Simulation summary

formula	symmetry	case	theory	remark	result
TiNbSb	Pnma	-	HSEsol+SOC	-	N(E) within ~0.4 eV of EF 0.386 states/eV per atom; energy per atom referenced to the I4mm structure -33.08 meV per atom
Ge3Si6C5	R3m, rhombohedral	P = 1 GPa	LDA	-	N(E) within ~0.4 eV of EF 0.297 states/eV per atom
RuCo2NiRh2Al6	Pmm2, orthorhombic	-	HSE06	-	N(E) within ~0.4 eV of EF 0.187 states/eV per atom
TaW3Se8	Imm2	-	LDA	-	N(E) within ~0.4 eV of EF 0.284 states/eV per atom
C4N5Te3	P-1	at 4.5 GPa	optB88-vdW	-	N(E) within ~0.4 eV of EF 0.204 states/eV per atom
niobium(IV) sulfide	P-6m2, hexagonal	under +1.5% shear between [11-20] and [1-100]	rev-vdW-DF2	-	N(E) within ~0.4 eV of EF 0.709 states/eV per atom; strain-induced change in total energy 0.775 meV per atom; shear stress 0.873 GPa
Ni7PtSn8	P-3m1, trigonal	-	revTPSS	-	N(E) within ~0.4 eV of EF 0.460 states/eV per atom
PdRu6Sn4	P3m1, trigonal	P = 3 GPa	r2SCAN	-	N(E) within ~0.4 eV of EF 0.698 states/eV per atom; DOS spin polarization near EF -10.61 %; largest local spin magnetic moment μ_spin 1.495 μB
In5Te6	C2/m, monoclinic	-4.5% biaxial strain in (010), no Poisson relaxation	LDA	-	N(E) within ~0.4 eV of EF 0.276 states/eV per atom
FeGa2Al6	P-62m, hexagonal	collinear up-up-down state	LDA (VWN)	-	N(E) within ~0.4 eV of EF 0.353 states/eV per atom; DOS spin polarization near EF -0.12 %; largest local spin magnetic moment μ_spin 0.378 μB
Cr11Si5	Pm-3m, cubic	-	MS-PBEl	doubtful	N(E) within ~0.4 eV of EF 0.499 states/eV per atom; DOS spin polarization near EF -87.14 %; largest local spin magnetic moment μ_spin 1.745 μB
La4FeCuCo2Ge8	Cm, monoclinic	P = 7.5 GPa	PBEsol	-	N(E) within ~0.4 eV of EF 0.555 states/eV per atom
Ba2SrY3Ag3Sn3	Imm2, orthorhombic	-2% biaxial strain parallel to (100)	PBEsol	-	N(E) within ~0.4 eV of EF 0.579 states/eV per atom; strain-induced change in total energy 5.449 meV per atom; direction-averaged in-plane stress σip (positive for tension) -1.641 GPa
MnB4	Immm	spins up-up-down	HSE06	-	N(E) within ~0.4 eV of EF 0.045 states/eV per atom; DOS spin polarization near EF 3.40 %; largest local spin magnetic moment μ_spin 0.864 μB
Y3Ni3Sn	Cmcm, orthorhombic	-	PBEsol	-	N(E) within ~0.4 eV of EF 0.811 states/eV per atom; Voigt–Reuss–Hill shear modulus 29.33 GPa; VRH-averaged elastic modulus E 79.70 GPa; VRH Poisson's ratio 0.359; longitudinal sound speed in the polycrystalline material 4.401 km s⁻¹; polycrystalline shear wave velocity 2.066 km s⁻¹
WS2	Pa-3	-	LDA (VWN)	-	N(E) within ~0.4 eV of EF 1.009 states/eV per atom
Sc2MnZn	Cmmm, orthorhombic	↑↑ spin arrangement	PBEsol	-	N(E) within ~0.4 eV of EF 1.105 states/eV per atom; DOS spin polarization near EF -45.72 %; largest local spin magnetic moment μ_spin 1.936 μB
Co4Pd5PtNi2	P1, triclinic	25% unlike-species pairs, P1 ordering	WC	-	N(E) within ~0.4 eV of EF 1.207 states/eV per atom; DOS spin polarization near EF -65.61 %; largest local spin magnetic moment μ_spin 1.936 μB
In3TeSeS2	P-1, triclinic	80% unlike-species pairs, P-1 ordering	PBEsol	-	N(E) within ~0.4 eV of EF 0.206 states/eV per atom
TaMn2In	P4/mmm, tetragonal	magnetic moments reversed on every other (001) plane	PBEsol	-	N(E) within ~0.4 eV of EF 1.555 states/eV per atom; largest local spin magnetic moment μ_spin 0.000 μB; energy difference ΔE with respect to the ferromagnetically initialised state 118.4 meV per Mn atom
PbCuAsS4	C2, monoclinic	-	PBEsol	-	N(E) within ~0.4 eV of EF 0.354 states/eV per atom; ΔE relative to the I-4 ordered structure (100% unlike pairs) 6.409 meV per atom
Pt4Ni3Sn	I4/mmm, tetragonal	in the ferromagnetic phase	optPBE-vdW	-	N(E) within ~0.4 eV of EF 1.191 states/eV per atom; DOS spin polarization near EF -29.39 %; largest local spin magnetic moment μ_spin 0.536 μB
HfVSe3Te	Pm, monoclinic	magnetic moments reversed on every other (001) plane	rev-vdW-DF2	-	N(E) within ~0.4 eV of EF 0.594 states/eV per atom; DOS spin polarization near EF 5.05 %; largest local spin magnetic moment μ_spin 1.313 μB; ΔE with respect to the FM-initialized state 38.61 meV per V atom
Ag2InO4	I4_1/a, tetragonal	-	rMS-RPBEl	-	N(E) within ~0.4 eV of EF 0.466 states/eV per atom
B7N5P2	R3m, rhombohedral	-	r2SCAN	-	N(E) within ~0.4 eV of EF 0.047 states/eV per atom
TaWMoN3	R3, rhombohedral	uniaxial strain ε = -0.75% along [0001]	PBEsol	-	N(E) within ~0.4 eV of EF 0.412 states/eV per atom; strain-induced change in total energy 1.351 meV per atom; uniaxial tensile stress (negative in compression) -5.324 GPa
FeAu2In	Pmmm, orthorhombic	uniaxial strain ε = +3% along [100]	BEEF-vdW	-	N(E) within ~0.4 eV of EF 0.628 states/eV per atom; largest local spin magnetic moment μ_spin 2.606 μB
NbPt4SSe9	P3m1, trigonal	-	HSE06	-	N(E) within ~0.4 eV of EF 0.138 states/eV per atom
AuBF5	P4/n, tetragonal	-	r²SCAN+D3(BJ)	doubtful: differences from other cells or methods may come from unequal k-meshes, smearings or other settings	N(E) within ~0.4 eV of EF 0.129 states/eV per atom
C4N5S3	P-1	at 6 GPa	r²SCAN+rVV10	-	N(E) within ~0.4 eV of EF 0.133 states/eV per atom
ZrMoSi	Pnma, orthorhombic	+2% biaxial strain parallel to (100)	r2SCAN	-	N(E) within ~0.4 eV of EF 0.451 states/eV per atom; strain-induced change in total energy 12.52 meV per atom; direction-averaged in-plane stress σip (positive for tension) 5.939 GPa
W4Cr3ReSn4	Amm2, orthorhombic	-	r²SCAN+rVV10	-	N(E) within ~0.4 eV of EF 0.457 states/eV per atom